Computed values

## CsIn2Br3 [Pmc2_1, #26]
r²SCAN+rVV10 results
theoretical band gap: 1.61 eV

## V3MoSe8 [Pm, #6]
r²SCAN+rVV10 results
theoretical band gap: 0.00 eV

## Cs3TlCe2Te6 [C2/m, #12]
HSE results
theoretical band gap: 0.97 eV

## CdBe2F6 [C2/c, #15]
r²SCAN results
theoretical band gap: 5.87 eV

## Sr6Ag2Al [Fmmm, #69]
r²SCAN results
theoretical band gap: 0.00 eV

## TaCrMnGa [F-43m, #216]
r²SCAN results
theoretical band gap: 0.00 eV

## FrAlS3 [P21/c]
r²SCAN+rVV10 results
theoretical band gap: 2.84 eV

## In5Sb [Cmmm, #65]
r²SCAN results
theoretical band gap: 0.00 eV

## ZnGa2Al3 [P-1, #2]
r²SCAN results
theoretical band gap: 0.00 eV

## CaSbF5 [Pbcm, #57]
HSE results
theoretical band gap: 6.15 eV

## Rb3SbSe4 [Pnma, #62]
HSE results
theoretical band gap: 2.38 eV

## AcBeH5 [R-3c, #167]
HSE results
theoretical band gap: 3.05 eV

## Hf2FeAl3 [P6_3/mmc, #194]
r²SCAN results
theoretical band gap: 0.00 eV

## Tl4InCl5 [I4, #79]
HSE results
theoretical band gap: 2.83 eV

## RbAc5Te8 [I-4]
r²SCAN+rVV10 results
theoretical band gap: 1.87 eV

## C5H9N2O8Tb [C2221]
HSE results
remark: 4f levels left out
theoretical band gap: 6.37 eV

## Ta3Cr8Ga [P3m1, #156]
r²SCAN results
theoretical band gap: 0.00 eV

## C4H14CaN2O7 [P-1, #2]
HSE results
theoretical band gap: 6.23 eV

## C9H16ClCuNO8 [P-1]
HSE results
theoretical band gap: 4.25 eV

## AgInGa4 [C2/m, #12]
r²SCAN results
theoretical band gap: 0.00 eV

## C14H10Hg2S2 [P-1, #2]
HSE results
theoretical band gap: 2.35 eV

## RbCd(SO4)2 [P-3, #147]
r²SCAN results
theoretical band gap: 0.00 eV

## La2Bi2Ti3O12 [Fmm2]
HSE results
theoretical band gap: 3.48 eV

## Nd(SO4)Cl [P21/c]
HSE results
remark: 4f levels left out
theoretical band gap: 6.26 eV

## SrSnSiO5 [C2/c, #15]
HSE results
theoretical band gap: 5.07 eV

## Cu(O2)F2 [C2/m, #12]
HSE results
theoretical band gap: 3.83 eV

## RbGe2SiP3 [Pmc21]
HSE results
theoretical band gap: 1.53 eV

## La2FeGe2 [C2/m, #12]
HSE results
theoretical band gap: 0.00 eV

## Pt2TeS6 [P-31m, #162]
HSE results
theoretical band gap: 0.28 eV

## SrPdAgIn [R3m, #160]
r²SCAN results
theoretical band gap: 0.00 eV

## SrLa3Pd8 [R3m, #160]
r²SCAN results
theoretical band gap: 0.00 eV

## Cu2NiSbS4 [I-42m, #121]
HSE results
theoretical band gap: 0.00 eV